DFT results

Formula	Symmetry	System	Method	Remark	Result
4H-SiC	P63mc	started as P63mc (form 1)	DFT (PBE)	doubtful: it includes the strain energy of another functional's geometry	total energy with respect to the P3m1 structure -540.2 meV/atom
Nb2Se5	I4/mmm, No. 139	-	SevenNet-l3i5 (machine-learned potential)	without LO-TO splitting	highest Γ-point phonon frequency 273 1/cm